Computed values

With DFT-HSE06, we obtain for a (110) slab of FeTa (Pm-3m) (8.6 Å film) (remark: doubtful) a work function φ of 4.50 eV.
With PET-OMat-S+D3(BJ) (machine-learned potential), we obtain for strontium tungsten oxide (P2/c) a Hill-averaged shear modulus GH of 41.63 GPa, a polycrystalline Young's modulus (Hill) of 106.7 GPa, a νH of 0.281, a polycrystalline longitudinal sound velocity of 4.597 km s⁻¹, a transverse wave speed cT in a polycrystalline solid of 2.536 km s⁻¹ and a Debye temperature derived from elastic moduli of 346.3 K.
With HISS, we obtain for Ti substituting for Zr (3-fold site) in Zr3AlC2 MAX phase (P63/mmc) (1 in 24) a D(E) averaged from about 0.4 eV below to about 0.4 eV above EF of 0.206 states/eV per atom.
With DFT (LDA), we obtain for a (110) slab of Nb2Rh3Zn (P4/mmm) (6.1 Å film) a work function φ of 4.57 eV.
Calculations on neutral Zn_Al (site 2 of 3) in Ag3Al4Ba2Zn (P-4m2) (40-atom cell) with DFT-HSE06 yield a D(E) averaged from about 0.4 eV below to about 0.4 eV above EF of 0.527 states/eV per atom.
With r2SCANh, we obtain for Ga3In4N7 (I-4m2) a calculated largest energy gap near the Fermi level of 1.134 eV and a calculated energy gap between occupied and unoccupied states of 1.134 eV.
Calculations on a (100) slab of FeSiY (P4/nmm) (6.0 Å film) with PBEsol+SOC yield a work function φ of 3.32 eV.
Calculations on Ir5Ta (Cmmm) with r2SCAN+SOC yield a D(E) averaged from about 0.2 eV below to about 0.2 eV above EF of 0.552 states/eV per atom.
Calculations on a neutral As vacancy in AsOF (P21) (36-atom cell, from the pure elements) with DFT (LDA) yield an E_form of 5.00 eV.
Calculations on a (110) slab of VW3 (Fm-3m) (8.8 Å film) with DFT-PBEsol yield a surface energy σ of 3.49 J/m2.
Calculations on AgCuIn2S4 (I-42m) with DFT-PBEsol yield an E_f of -0.47 eV/atom.
With r2SCAN+D3(BJ)-ATM, we obtain for BaCu3H2O10V2 (C2/m) (remark: not the ground state) a maximum site-projected spin moment of 0.714 μ_B.
With DFT-r2SCAN, we obtain for S substituting for C in Ti2RhC (R-3m) (1 in 7) a D(E) averaged from about 0.4 eV below to about 0.4 eV above EF of 0.602 states/eV per atom.
Calculations on AsCuF5 (C2/c) with HSE06+D3 (remark: not the ground state) yield a net spin moment of 0.14 μB per atom.
With DFT-HSE06, we obtain for a 2D form of ordered GeSe0.5Te0.5 (Pmc21) (2 layers) (remark: doubtful: the cells may differ in a second way, such as a distortion that only some of them made, so their differences needn't come from the stated change) a calculated band gap of 0.91 eV.
Calculations on BHf2N (Cmcm) with r2SCAN+SOC yield a D(E) averaged from about 0.4 eV below to about 0.4 eV above EF of 0.285 states/eV per atom.
Calculations on neutral W_Hf (site 2 of 3) in C4Hf3Si2W3 (P3m1) (48-atom cell, from the pure elements) with DFT-PBEsol (remark: doubtful: the cells may differ in a second way, such as a distortion that only some of them made, so their differences needn't come from the stated change) yield an E_form of 1.51 eV.
Calculations on a (100) slab of Al2GaP2Sb (I-4m2) (4.0 Å film) with r2SCAN+SOC yield an E_vac − E_CBM of 3.49 eV.
With DFT (LDA), we obtain for Sc_Y in beta-YPS (C2/m) (1 in 6) (remark: doubtful: it includes the strain energy of another functional's geometry) an energy of substitution of 0.31 eV.
Calculations on Cr2S2Se4W (Cm) with rVV10 yield a cell volume per atom of 19.7 Å^3/atom.
With HISS, we obtain for the (11-20) surface of CdZn3Se2Te2 (R3m) (10.5 Å film) an ionization energy of 6.20 eV.
Calculations on neutral Ge_Pd in Ca3Ga3Ge2Pd (P31m) (54-atom cell) with optB88-vdW yield a D(E) averaged from about 0.4 eV below to about 0.4 eV above EF of 0.278 states/eV per atom.
With DFT-HSE06, we obtain for a (010) slab of BiLuO4 (C2/c) (5.5 Å film) an ionization energy of 8.05 eV.
With DFT-r2SCAN, we obtain for Mn_Cr in CrNaSe2 (P-3m1) (1 in 9) a calculated largest energy gap near the Fermi level of 0.808 eV and a calculated energy gap between occupied and unoccupied states of 0.000 eV.